Computed values

Compound  Symmetry  Case  Functional  Conduction-band effective mass [m_e]
ZrPt₂S₂Se₄  Cm, No. 8  sheet, 1-layer  r2SCAN+D3(BJ)  0.90